DFT results

a free pair of neutral bromine and molybdenum atoms (lowest electronic state found, relative to the separate atoms) was studied in scalar-relativistic PBE0 (remark: not checked against measurements), where its V(r = 1.3 Å) equals 50.05 eV, its V(r = 1.4 Å) equals 32.15 eV, its V(r = 1.5 Å) equals 20.31 eV, its V(r = 1.6 Å) equals 12.23 eV, its V(r = 1.8 Å) equals 2.894 eV and its V(r = 2 Å) equals -1.250 eV.